Computed values

Calculations on HfTiGe2Si2 (F222) (+1.6% biaxial strain in the (010) plane, other dimensions held) with DFT-PBE yield a mean NN distance of 2.689 angstrom, a shortest Ti nearest-neighbour distance of 2.710 angstrom and a maximum first-shell bond length around titanium of 2.930 angstrom.

Calculations on antimony(III) sulfide (Sb<sub>2</sub>S<sub>3</sub>) (C2/m) (+3% biaxial strain parallel to (001), zero out-of-plane strain) with PBE+D3(BJ) yield a mean NN distance of 2.514 angstrom, a shortest Sb nearest-neighbour distance of 2.483 angstrom and a maximum first-shell bond length around antimony of 2.858 angstrom.

Calculations on Sn5STe4 (I4/mmm) (+1% biaxial strain in the (001) plane, other dimensions held) with DFT-PBE yield a mean NN distance of 3.066 angstrom, a shortest Te nearest-neighbour distance of 3.121 angstrom and a maximum first-shell bond length around tellurium of 3.337 angstrom.

With rev-vdW-DF2, we obtain for a freestanding sheet of Ge<sub>4</sub>S<sub>3</sub>Se (lattice fixed to that of Sn<sub>4</sub>S<sub>3</sub>Se) a mean NN distance of 2.436 angstrom, a distance between the outermost atomic planes of 7.648 angstrom and an avg. 1NN shell distance (Ge site) of 2.657 angstrom.

Calculations on Ru<sub>2</sub>Cl<sub>3</sub>Br<sub>3</sub> (Pm) (+1% biaxial strain parallel to (001), zero out-of-plane strain) with PBE+D3(BJ) yield a mean NN distance of 2.414 angstrom, a shortest Ru nearest-neighbour distance of 2.361 angstrom and a maximum first-shell bond length around ruthenium of 2.500 angstrom.

With DFT-r2SCAN, we obtain for Cd2Zn3O5 (Imm2) (on the lattice of Mg2Zn3O5) a mean NN distance of 1.927 angstrom and an average distance from the Cd site to its 4 nearest neighbors of 2.110 angstrom.

With PBE+D3(BJ), we obtain for PtSSe (P21/m) (on the lattice of HfSSe) a mean NN distance of 2.439 angstrom and an average distance from the Pt site to its 6 nearest neighbors of 2.464 angstrom.

With DFT-PBEsol, we obtain for Ag5CuGe2 (Pm) (on the lattice of Ag5CuSn2) a mean NN distance of 2.827 angstrom and an average distance from the Ge site to its 12 nearest neighbors of 2.913 angstrom.

With DFT-r2SCAN, we obtain for TaNbCN (P3m1) (+2.4% strain along [0001], no Poisson relaxation) a mean NN distance of 2.259 angstrom, a shortest N nearest-neighbour distance of 2.273 angstrom and a maximum first-shell bond length around nitrogen of 2.292 angstrom.

With r2SCAN+D3(BJ), we obtain for HfZrTi<sub>2</sub>S<sub>8</sub> (P2/m) (lattice fixed to that of HfZrTi<sub>2</sub>Se<sub>8</sub>) a mean NN distance of 2.516 angstrom and an average distance from the S site to its 3 nearest neighbors of 2.521 angstrom.

With DFT-PBE, we obtain for TaWO<sub>4</sub> (Cmmm) (+2% biaxial strain parallel to (001), zero out-of-plane strain) a mean NN distance of 2.052 angstrom, a shortest Ta nearest-neighbour distance of 2.076 angstrom and a maximum first-shell bond length around tantalum of 2.100 angstrom.

With DFT-PBE, we obtain for ZrTaMn (Imma) (-3% biaxial strain parallel to (010), zero out-of-plane strain) a mean NN distance of 2.645 angstrom, a shortest Mn nearest-neighbour distance of 2.541 angstrom and a maximum first-shell bond length around manganese of 3.196 angstrom.

Calculations on Pb5STe4 (I4/mmm) (+1.5% biaxial strain in the (001) plane, other dimensions held) with DFT-PBE yield a mean NN distance of 3.154 angstrom, a shortest Pb nearest-neighbour distance of 2.979 angstrom and a maximum first-shell bond length around lead of 3.395 angstrom.

Calculations on Ba<sub>2</sub>SrHf<sub>3</sub>O<sub>9</sub> (Amm2) (lattice fixed to that of Ba<sub>2</sub>SrTi<sub>3</sub>O<sub>9</sub>) with DFT-PBEsol yield a mean NN distance of 2.138 angstrom and an average distance from the Hf site to its 6 nearest neighbors of 1.982 angstrom.

Calculations on Sb<sub>4</sub>S<sub>4</sub>BrI<sub>3</sub> (Pm) (+1% strain along [001], no Poisson relaxation) with PBE+D3(BJ) yield a mean NN distance of 2.698 angstrom, a shortest S nearest-neighbour distance of 2.505 angstrom and a maximum first-shell bond length around sulfur of 2.689 angstrom.

Calculations on HfSi2O6 (C2) (on the lattice of TiSi2O6) with DFT-PBE yield a mean NN distance of 1.662 angstrom and an average distance from the Hf site to its 4 nearest neighbors of 1.939 angstrom.

With DFT-PBEsol, we obtain for MgCdZnO<sub>3</sub> (Cm) (under +3% shear between [010] and [001]) a mean NN distance of 2.003 angstrom, a shortest Zn nearest-neighbour distance of 1.962 angstrom and a maximum first-shell bond length around zinc of 1.991 angstrom.

Calculations on In<sub>2</sub>BAs<sub>3</sub> (P3m1) with DFT-PBE yield a mean NN distance of 2.389 angstrom, a unit cell dimension a of 4.068 angstrom, a unit-cell edge length c of 10.17 angstrom and an average distance from the In site to its 4 nearest neighbors of 2.607 angstrom.

With rev-vdW-DF2, we obtain for W<sub>2</sub>SeTe<sub>3</sub> (P3m1) (-4.5% strain along [1-100], no Poisson relaxation) a mean NN distance of 2.647 angstrom, a shortest Te nearest-neighbour distance of 2.699 angstrom and a maximum first-shell bond length around tellurium of 2.732 angstrom.

Calculations on Sn<sub>2</sub>SbS<sub>2</sub>Br<sub>3</sub> (Cmc2<sub>1</sub>) (lattice fixed to that of Sn<sub>2</sub>SbS<sub>2</sub>I<sub>3</sub>) with rev-vdW-DF2 yield a mean NN distance of 2.707 angstrom and an average distance from the Br site to its 2 nearest neighbors of 2.931 angstrom.

Calculations on Y<sub>3</sub>Ga<sub>2</sub>N<sub>5</sub> (C2/m) (lattice fixed to that of Sc<sub>3</sub>Ga<sub>2</sub>N<sub>5</sub>) with DFT-PBEsol yield a mean NN distance of 2.071 angstrom and an average distance from the Y site to its 6 nearest neighbors of 2.239 angstrom.

With DFT-PBEsol, we obtain for InAl<sub>2</sub>N<sub>3</sub> (P6<sub>3</sub>mc) (under +1.12% shear between [1-100] and [0001]) a mean NN distance of 1.923 angstrom, a shortest N nearest-neighbour distance of 1.870 angstrom and a maximum first-shell bond length around nitrogen of 2.183 angstrom.

With rev-vdW-DF2, we obtain for Pb<sub>2</sub>SiC (Pmm2) (-3.6% strain along [001], no Poisson relaxation) a mean NN distance of 2.231 angstrom, a shortest Pb nearest-neighbour distance of 2.410 angstrom and a maximum first-shell bond length around lead of 3.172 angstrom.

Calculations on a freestanding sheet of HfNbSe<sub>4</sub> with DFT-PBEsol yield a mean NN distance of 2.608 angstrom, a distance between the outermost atomic planes of 3.268 angstrom, a unit cell dimension a of 3.548 angstrom, a unit-cell parameter b of 6.174 angstrom and an average distance from the Nb site to its 6 nearest neighbors of 2.603 angstrom.

With DFT-PBEsol, we obtain for ZrSiC<sub>2</sub> (R3m) (lattice fixed to that of TiSiC<sub>2</sub>) a mean NN distance of 1.888 angstrom and an average distance from the Zr site to its 4 nearest neighbors of 2.061 angstrom.

With DFT-PBEsol, we obtain for a freestanding sheet of CuNiO<sub>4</sub> (strained +1% along both in-plane axes) a mean NN distance of 1.859 angstrom, a distance between the outermost atomic planes of 1.932 angstrom, a shortest Ni nearest-neighbour distance of 1.847 angstrom and a maximum first-shell bond length around nickel of 1.861 angstrom.

Calculations on IrCu3 (Fm-3m) (on the lattice of CoCu3) with DFT-PBE yield a mean NN distance of 2.484 angstrom and an average distance from the Ir site to its 8 nearest neighbors of 2.484 angstrom.

Calculations on Ga<sub>3</sub>NPAs (Cm) (+2% biaxial strain parallel to (001), zero out-of-plane strain) with DFT-PBEsol yield a mean NN distance of 2.138 angstrom, a shortest Ga nearest-neighbour distance of 1.971 angstrom and a maximum first-shell bond length around gallium of 2.472 angstrom.

With DFT-r2SCAN, we obtain for caesium bismuthide (Cs<sub>3</sub>Bi) (Fm-3m) (lattice fixed to that of Cs<sub>3</sub>Sb) a mean NN distance of 3.992 angstrom and an average distance from the Bi site to its 8 nearest neighbors of 3.992 angstrom.

With DFT-PBEsol, we obtain for GeSiO<sub>4</sub> (P-42<sub>1</sub>m) (+2% biaxial strain parallel to (001), zero out-of-plane strain) a mean NN distance of 1.801 angstrom, a shortest O nearest-neighbour distance of 1.785 angstrom and a maximum first-shell bond length around oxygen of 1.940 angstrom.

Calculations on a sheet of MoReS4 (-3% biaxial strain in its plane) with DFT (LDA) yield a mean NN distance of 2.361 angstrom, a distance between the outermost atomic planes of 3.363 angstrom, a shortest Re nearest-neighbour distance of 2.352 angstrom and a maximum first-shell bond length around rhenium of 2.368 angstrom.

With DFT-PBEsol, we obtain for TiMoSi2 (P21/m) (-3.6% uniaxial strain along [001], other dimensions held) a mean NN distance of 2.487 angstrom, a shortest Mo nearest-neighbour distance of 2.492 angstrom and a maximum first-shell bond length around molybdenum of 2.573 angstrom.